| Compound | Case | Functional | Specific surface energy [J/m^2] |
|---|---|---|---|
| A15 Nb3Te | (210) surface plane | DFT (LDA) | 2.16 |